Compound  Space group  Functional  Heat of formation [eV atom⁻¹]
C1 Ga2 N1 Ta4  P$\bar{3}$m1  TPSS  -0.61